crystal  symmetry  system  theory  remark  substitution energy [eV]
KGaSb$_4$  Pnma  substitutional Al on the Ga site (Al$_{\mathrm{Ga}}$), site fraction 1/8  hybrid DFT (HSE06)  -  -0.03
In$_2$AlN$_2$P  Pm  substitutional Si on the P site (Si$_{\mathrm{P}}$) (next to 4 In), site fraction 1/4  PET-OMAD-S (machine-learned potential)  -  1.50
Ca$_5$Ga$_2$N$_4$  P2$_1$/c  substitutional Sc on the Ca site (Sc$_{\mathrm{Ca}}$) (site 3 of 3), site fraction 1/20  r²SCAN+rVV10  -  -1.88
LaRhGa$_5$  P4/mmm  substitutional In on the Ga site (In$_{\mathrm{Ga}}$) (12-fold site), site fraction 1/20  DFT (PBEsol)  -  0.12
GeBi$_4$Te$_7$  P$\bar{3}$m1  substitutional Sr on the Bi site (Sr$_{\mathrm{Bi}}$) (site 2 of 2), site fraction 1/16  r²SCAN+rVV10  -  -2.44
LaIrO4  P21/c  Co substituting for Ir, 1 in 4  DFT (PBEsol)  doubtful: the cell isn't fully relaxed  0.01
AgCu2  C2/m  Pt substituting for Ag (13-fold site), 1 in 12  DFT (PBEsol)  -  -0.38
BiSbAs$_2$  Pm  substitutional Ge on the As site (Ge$_{\mathrm{As}}$) (next to 2 Bi and 4 Sb), site fraction 1/16  PET-OMAD-S (machine-learned potential)  -  0.26
W$_2$IrCo  P4/mmm  substitutional Cu on the Co site (Cu$_{\mathrm{Co}}$), site fraction 1/8  r²SCAN+rVV10  -  0.54
Au$_5$Cu  P$\bar{6}$2m  substitutional Ag on the Au site (Ag$_{\mathrm{Au}}$) (next to 9 Au and 3 Cu), site fraction 1/30  r²SCAN+rVV10  -  -0.09
Cu$_2$ZnSiS$_4$  Pc  substitutional Pb on the Cu site (Pb$_{\mathrm{Cu}}$) (site 2 of 2), site fraction 1/8  PET-MAD-S 1.6+D3(BJ) (machine-learned potential)  -  1.63
Pd$_5$Au$_4$Ag$_2$  P$\bar{1}$  substitutional Cu on the Ag site (Cu$_{\mathrm{Ag}}$), site fraction 1/6  DFT (r2SCAN)  -  0.12
Ta3MoZn8  P3m1  Cu substituting for Zn (site 1 of 4), 1 in 24  r²SCAN+SOC  doubtful: it includes the strain energy of another functional's geometry  0.25
Ti$_2$PdSi$_2$  C2/m  substitutional Sn on the Si site (Sn$_{\mathrm{Si}}$) (next to 3 Pd, 1 Si and 5 Ti), site fraction 1/12  hybrid DFT (HSE06)  -  2.06
Sr$_2$SnO$_4$  P4$_2$/ncm  substitutional P on the O site (P$_{\mathrm{O}}$) (site 1 of 3), site fraction 1/16  DFT (r2SCAN)  -  7.41
AlB2-type MgB$_2$  -  substitutional Ti on the Mg site (Ti$_{\mathrm{Mg}}$), site fraction 1/8  PET-OMat-S (machine-learned potential)  -  -2.24
TiSi$_3$TaC$_5$  P3m1  substitutional N on the C site (N$_{\mathrm{C}}$) (site 2 of 5), site fraction 1/20  DFT-LDA  doubtful: it includes the strain energy of another functional's geometry  -2.11
Sc$_3$PdAg$_3$O$_8$  C2/m  substitutional Cd on the Ag site (Cd$_{\mathrm{Ag}}$) (site 2 of 2), site fraction 1/6  MACE-MPA-0 (machine-learned potential)  doubtful: the cells may differ in a second way, such as a distortion that only some of them made, so their differences needn't come from the stated change  -0.68
Ta7NbN4  P3m1  C substituting for N (site 4 of 4), 1 in 16  hybrid DFT (HSE06)  -  0.24
CdZn6O7  Imm2  Cu substituting for Zn (site 3 of 3), 1 in 12  DFT (r2SCAN)  -  2.43
NaLa$_2$TaO$_6$  R3  substitutional N on the O site (N$_{\mathrm{O}}$) (site 1 of 2), site fraction 1/24  DFT (r2SCAN)  doubtful: it includes the strain energy of another functional's geometry  5.46
FeRhNi$_6$  P4/mmm  substitutional Mn on the Fe site (Mn$_{\mathrm{Fe}}$), site fraction 1/4  SevenNet-0 (machine-learned potential)  -  -0.14
MnNiN2  I-42d  Cu substituting for Ni, 1 in 8  optB88-vdW  doubtful: it includes the strain energy of another functional's geometry  0.66
β-Al2TiO5  Cmcm  B substituting for Al, 1 in 12  DFT (PBEsol)  doubtful: the cell isn't fully relaxed  2.94